Computed values

DFT-r2SCAN gives a Pt substitutional on Ag (site 6 of 6) in CuAg2 in P3m1 (1 out of 24) a density of states within about 0.4 eV of the Fermi energy of 0.266 states/eV per atom.